First-principles data

amorphous Ga-Zn oxide (Ga:Zn = 5:1), O atom (bonded to 3 Ga; 2.81 Å from the defect) at an O vacancy (charge 0; the missing O was bonded to 3 Ga; nearest metals Ga at 1.4 Å, Ga at 1.6 Å, Ga at 2.6 Å, Ga at 3.3 Å and Ga at 3.3 Å) by HSE06 on r2SCAN geometries (remark: such values missed their lab check; a learned potential made the glass; includes a lasting rearrangement of the glass) → NQCC C_Q for ¹⁷O 6.20 MHz